## cubic Na<sub>3</sub>SbS<sub>4</sub>
PBEsol results
calculated smallest direct gap: 1.850 eV